DFT results

| Crystal | Space group | System | Functional | Remark | Result |
|---|---|---|---|---|---|
| As• site back-bonded to two Ga and one As, near the interface of Al2O3 grown on As-terminated GaAs(001) | - | 1.2 Å into the GaAs from interface 1, the upper As-terminated (001) face of GaAs against Al2O3, total charge 0, reaction: As-H → bare As + H in a nearby bond | HSE06 | one path at one site in one model; the bonds that change differ from those named; an end point may not be fully relaxed; more than one step, with one saddle converged; the path dips below its end; the products have a lower arrangement; not checked against measurements | activation energy of the reverse reaction 0.68 eV |
| polar orthorhombic (Pca21) ZrO2 with Mg on 6.25% of the cation sites and Ta on 12.5% of the cation sites | - | stress-free, one quasi-random Zr26Ta4Mg2O64 cell, uniform polarization reversal with oxygen crossing the cation planes, through Pbcm | HSE06 on r2SCAN+rVV10 geometries | - | calculated band gap Eg (at the transition state) 4.56 eV |
| Ge(111) bearing one H per top Ge atom, following adsorption of 0.8 HF per nm² | - | reaction HF(g) → HF(surface, split or whole), surface unit cell of 1.25 nm² | rev-vdW-DF2//r2SCAN+rVV10 | r2SCAN+rVV10 missed its lab check on metals; a rebuilt layer, which a real surface needn't reach | integral reaction energy at this coverage, averaged from zero coverage 0.27 eV |
| interstitial P just below the surface of Mo/Si-terminated tetragonal MoSi2(110) | - | 1.9 P atoms/nm², lowest-energy site 2.15–4.3 Å below the surface | r2SCAN+rVV10 on rescaled rev-vdW-DF2 geometries | the same calculation in rev-vdW-DF2 missed its lab check on pure metals; metastable, as a structure with a displaced host atom lies over 1 eV lower | energy change on absorbing one phosphorus atom from PH3 gas, leaving 3/2 H2 in the gas phase (negative if energy is released) 5.77 eV; energy relative to the adsorbed state P* 7.48 eV |
| TaB2 | P6/mmm | Ga interstitial (Ga_{i}) | optB86b-vdW on r2SCAN geometries | not checked against measurements; it pushes an atom of B off its site | heat of solution of Ga from bulk gallium 8.37 eV |
| t-phase HfO2 (space group P42/nmc) with 6.25 cation% Sr and 6.25 cation% W | - | 0 GPa, Hf28Sr2W2O64 quasirandom supercell, single configuration | r2SCAN+rVV10 | not checked against measurements; the tetragonal cell is distorted, and is tetragonal only on average | Hill average of the bulk modulus, KH 216 GPa; shear modulus G (VRH) 76 GPa |
| a-InGaO (In:Ga = 2:1) | - | O atom (bonded to 2 In and 1 Ga; to 3 In and 1 Ga without the defect; 3.93 Å from the defect) at an O vacancy holding one H (charge -1; as H on metal; the missing O was bonded to 2 In and 2 Ga; nearest metals In at 1.9 Å, Ga at 1.9 Å, Ga at 2.1 Å, In at 2.6 Å and Ga at 3.5 Å) | HSE06 on r2SCAN geometries | such values missed their lab check; a learned potential made the glass; metals trap two of the electrons, and in HSE06 such forms are almost never as stable as charge +1 | ¹⁷O C_Q 3.21 MHz |
| F-terminated Si(100)-(2×1) (one F per dimer atom) | - | C atom (bonded to 3 H and N; C-N 1.47 Å; one of 2 alike) of intact adsorbed Sn(NMe2)4, adsorbed at a surface density of 0.85 × 10¹⁴ per cm² | PBEsol ΔSCF on r2SCAN+rVV10 geometries | not checked against measurements; at best metastable, as a reacted form is lower | C 1s binding energy shift with respect to C bound to 3 H and one N in gas-phase TDMASn 0.62 eV |
| a-In–Ga–Zn–O with cation ratio In:Ga:Zn = 2:1:2 | - | hydroxyl's O at interstitial H (charge -1; with two electrons trapped on metals) | LAK on r2SCAN geometries | such values missed their lab check; a learned potential made the glass; most sites may ionize in a larger cell; some sites aren't minima in HSE06; most sites include a lasting rearrangement of the glass; most sites are probably less stable than at charge +1 | ¹⁷O C_Q magnitude (mean of 30 sites) 5.58 MHz; smallest absolute ¹⁷O NQCC (C_Q) of 30 oxygen sites 3.34 MHz; maximum absolute nuclear quadrupole coupling constant C_Q of oxygen-17 among 30 sites 7.47 MHz; ¹⁷O NQCC (C_Q) magnitude scatter (1σ, N = 30 sites) 1.13 MHz; average absolute quadrupolar coupling constant C_Q of O-17, 3 sites bonded to 2 In 6.35 MHz; mean absolute nuclear quadrupole coupling constant C_Q of oxygen-17 across the 3 sites bonded to 2 indium and 1 gallium neighbours 4.67 MHz |
| monoclinic HfO2 | P21/c | W on Hf's site next to interstitial O, charge +1, spin 1/2, about C1 symmetry, nucleus: O with 1 O at 2.03 Å and 3 Hf at 2.09 to 2.19 Å, 2.03 Å from the atom with the most spin | DD-PBE0 on HSE06 geometries | this charge is never the stable one | isotropic ¹⁷O HFCC -47.3 MHz; axial component of the ¹⁷O hyperfine tensor, (A∥ − A_iso)/2 -67.5 MHz; ¹⁷O quadrupole coupling constant -4.16 MHz; net spin within the atom's Voronoi cell 0.398 electrons |
| PtAl2 | Fm-3m | Hf on Pt's site, rich limits set by the pure elements or spontaneous vacancies, ignoring other compounds | RPBE on r2SCAN geometries | not checked against measurements | defect formation energy of dissolved Hf, Pt-rich chemical potentials, bulk Hf reference 4.50 eV; defect formation energy of dissolved Hf, Al-rich chemical potentials, bulk Hf reference 1.87 eV |
| ZrCl4 adsorbed on GaN(10-10), with one OH on each top Ga and one H on each top N | - | coverage 1.01 per nm², intact | HSE06-D3//r2SCAN+rVV10 | not checked against measurements | E_ads (negative for stable adsorption) -2.61 eV |
| a free-standing (001) film of 6 cation layers cut from polar orthorhombic (Pca21) ZrO2 | - | polar axis c, 1×2 cell, with 2 × (OH⁻ added on the positive face and H⁺ added on the negative face), doped with 1 Hf for Zr per 53 Å² cell, dopants in the outermost cation layer at the polarization's negative face | r2SCAN on r2SCAN+rVV10 geometries | not checked against measurements | solution energy (taking up monoclinic HfO2 and giving off monoclinic ZrO2) 0.045 eV per Hf |
| ZrO2 (polar orthorhombic Pca2₁) doped with Ga on 6.25% of the cation sublattice and charge-balanced by vacancies on 1.56% of O sites | - | (001) film, -1% biaxial strain, Zr30Ga2O63 SQS cell, homogeneous polarization switching via Pbcm with O crossing the cation planes | HSE06 on r2SCAN+rVV10 geometries | not checked against measurements | ferroelectric switching energy barrier 150.8 meV per formula unit |
| SiO2 on Si0.75Ge0.25(110) strained to Si | - | Si atom (bonded to 1 H at 1.51 Å, 1 O at 1.72 Å and 3 Si at 2.36 to 2.45 Å; bonded to the added H; 0.4 Å into the Si0.75Ge0.25 from the interface) at interstitial H (charge -1; 0.1 Å into the Si0.75Ge0.25 from the interface) in a stack | PBEsol ΔSCF on HSE06 geometries | atoms' shifts narrowly missed their lab check; one small model of the interface; the frozen core made Si's shifts 12% too large in test molecules | Si 2p binding energy minus its average over interior sites of the Si0.75Ge0.25 without the defect -0.08 eV; Si 2p ΔBE (initial-state part, ref. mean BE inside Si0.75Ge0.25 without the defect) -0.48 eV; final-state contribution to the Si 2p binding-energy shift relative to the mean line inside defect-free Si0.75Ge0.25 0.40 eV |
| SiH4* dissociation into SiH3* + H* on the Ir(111) surface at an acac coverage of 1.9 nm⁻² | - | 1.61 nm² cell, acac: acetylacetonate | rev-vdW-DF2 | this method missed its lab check on clean surfaces' barriers; an adsorbed state may be short-lived; it may split as it lands; the path may rise further; only an estimate, as no saddle converged | activation energy from the adsorbed reactant 0.23 eV |
| ZrO2 (polar orthorhombic Pca2₁) doped with Zn on 3.12% of the cation sublattice and charge-balanced by vacancies on 1.56% of O sites | - | (111) film, biaxial strain ε = -2%, one Zr31ZnO63 quasirandom cell, lowest-lying unconstrained +P to −P path found, 32 f.u. | PBEsol | not checked against measurements | ferroelectric switching energy barrier 18.3 meV per formula unit |
| cubic ZnSe | - | H interstitial (H_{i}), M_tot = 1 μ_B at q = 0, M_tot = 0 μ_B at q = -1 | HSE06 | one charge is never the lowest (negative U) | acceptor level (0/1−) above Ev 1.20 eV; acceptor level (0/1−) below Ec 1.22 eV |
| SnO2 (amorphous) | - | one H2 molecule, guest in the most stable position of one cell, its centre 2.42 Å from the nearest atom of the empty glass, nearest guest–host pair H–O at 2.08 Å | rev-vdW-DF2 on r2SCAN+rVV10 geometries | not checked against measurements; a learned potential made the glass; for the intact gas, which may also react with the glass | solution energy (relative to the free gas, negative if bound) 0.11 eV |
| bare (111) surface of cubic bixbyite In2O3 | - | F atom (in FXe; bonded to Xe) of reacted XeF2 (split into FXe (on O) and F (on In)), adsorbed at a surface density of 0.56 × 10¹⁴ per cm² | r2SCAN+rVV10 | other products may be lower | d(F–Xe) 2.02 Å; height along the surface normal, measured from the adsorbate-free slab's topmost heavy atom 4.2 Å |
| oxygen vacancy with 2 incorporated fluorine atoms near the interface of monoclinic HfO2(001) on amorphous SiO2 | - | at a depth of 0.7 Å in monoclinic HfO2 from interface 1 | HISS | one site in one model; a metastable level in HSE06; includes a wider rearrangement of the stack; involves a charge at which the stack's own anions bond to each other; the same calculation in HSE06 missed its lab check | ε(+2/+1) − E_VBM (monoclinic HfO2) 1.64 eV |
| SiH3N(CH3)2* → SiH2N(CH3)2* + H* step on a CoSi(100) slab with Co/Si termination and 2.6 acac per nm² already adsorbed | - | 1.56 nm² cell, acac: acetylacetonate | rev-vdW-DF2 | this method missed its lab check on clean surfaces' barriers; it may split as it lands | activation energy from the adsorbed reactant 0.16 eV |
| amorphous SiO2 on amorphous InGaZnO4 (model 2) | - | O atom (bonded to 2 Ga at 1.83 to 1.85 Å and 1 Zn at 2.11 Å; 2.6 Å from the defect's centre; 3.2 Å into the amorphous InGaZnO4 from the interface) at an O vacancy with 2 N in place of 2 O beside it (charge +6; 4.0 Å into the amorphous InGaZnO4 from the interface) in a stack | HSE06 ΔSCF | atoms' shifts narrowly missed their lab check; one small model of the interface; includes a wider rearrangement of the stack; an unsure alignment; atoms move off their sites; the defect has rebonded away from its first site | O 1s chemical shift relative to the same atom in the absence of the defect 2.01 eV |
| BaF2(111) | - | reaction Ba(C2H5)* + F* → Ba vacancy + BaF(C2H5)(g) at a top Ba atom (originally bonded to 7 F), 1.48 nm² cell | r2SCAN+rVV10 | not checked against measurements | energy required for desorption of the etch product 5.66 eV |
| surface reaction MoO2F2_ads → MoOF2_ads + O_ads on Mo(110) with 23.2 × 10¹⁴ cm⁻² of preadsorbed B | - | 1.12 nm² surface supercell | rev-vdW-DF2 | - | ZPVE correction to the forward barrier height -0.01 eV |
| a-InGaO (In:Ga = 1:1) | - | O atom (bonded to 3 In at 2.07 to 2.09 Å), undefected host, quenched structure no. 8 | LAK on r2SCAN geometries | such values missed their lab check; a learned potential made the glass | ¹⁷O C_Q 4.81 MHz |
| wurtzite AlN | - | Re on the Al site (Re_{Al}), spin magnetic moments of 4 and 5 μB in charge states 0 and -1, respectively, metastable in charge state 0 | HISS | such barriers missed their lab check, and real ones can be far lower | ΔEb for electron capture, q = 0 (classical, from potential energy curves along the configuration coordinate) 0.37 eV; activation barrier for capture of an electron at charge 0, Marcus model 0.39 eV |
| sapphire (Al2O3) | - | complex formed by Ca on the Al site and Zr on the Al site (Ca_{Al}–Zr_{Al}), charge +1, spin 1/2, about C1 symmetry, nucleus: Al with 6 O at 1.79 to 2.19 Å, 2.19 Å from the atom with the most spin | r2SCAN on HSE06 geometries | - | ²⁷Al CQ -6.82 MHz; net spin within the atom's Voronoi cell -0.005 electrons |
| Al2Cu | I4/mcm | interstitial O paired with W substituting for Al, θ structure, 96-site cell, d = 2.22 Å, no host atom neighbouring both, O with 3 Al neighbours | r2SCAN | - | V_rel(pair) − ΣV_rel(isolated defects) 2.8 Å³; maximum host-atom displacement 0.22 Å; nearest W–Cu separation 2.59 Å; distance of the tungsten atom from its nominal lattice position 0.32 Å; nearest O–Al separation 1.86 Å |
| the second intermediate in the aqueous cleavage of the Sn-O bond of Sn(CH3)2(OH)-OSn(OH)2CH3 (a cluster model of a tin-oxo resist) by HF | - | 3 further explicit waters, etchant at 1 mol/L, a path on which the metal first binds the new group; at this point: with the bond whole and a new group other than water on the metal | ωB97M-V/SMD//B3LYP-D4 | - | WBI of the Sn–O bond to the leaving group 0.53; IAO net charge q(Sn) of the central atom 1.78 e; IAO charge q(O) of the leaving atom -0.87 e; Sn-F Wiberg bond order (new bond) 0.37 |
| a-In–Ga–Zn–O with cation ratio In:Ga:Zn = 1:1:2 | - | O atom (neighbours Ga at 1.86 Å (which has 4 O), Ga at 1.89 Å (3 O), Zn at 1.91 Å (4 O); 3.02 Å from the defect) at an O vacancy holding one H (charge 0; as H on metal; the missing O was bonded to 1 In, 1 Ga and 1 Zn; nearest metals In at 2.0 Å, Zn at 2.2 Å, Ga at 2.4 Å, Zn at 3.1 Å and Zn at 3.2 Å) | LAK on r2SCAN geometries | a learned potential made the glass; it may ionize in a larger cell; this form is never the stable one in HSE06 | s contribution to the local spin moment in the PAW sphere 0.006 electrons; p spin population ρp inside the atom's PAW sphere 0.034 electrons |
| HfN | Fm-3m | Cr diffusion by exchange with a vacancy, replacing hafnium, with a hafnium-site vacancy as its partner | PBEsol on r2SCAN geometries | not checked against measurements | solute–vacancy binding enthalpy at 0 K (positive when the pair is bound) 0.31 eV |